Simulation summary

Cs2CuSnTeSe3 in Cm, No. 8 was studied in HSE, where its D_calc equals 4.843 g/cm3, its mean nearest-neighbour distance equals 2.783 Å, its cell length a equals 7.227 Å, its lattice parameter b equals 13.13 Å, its cell length c equals 6.880 Å and its β angle of the conventional unit cell equals 121.4 deg.
Within r²SCAN, Sn2Pb3Se2Te3 in R-3m, No. 166 is found to have a D_calc of 7.346 g/cm3, a mean nearest-neighbour distance of 3.139 Å, a cell length a of 4.474 Å, a cell length c of 54.75 Å and an average distance from the Pb site to its 6 nearest neighbors of 3.156 Å.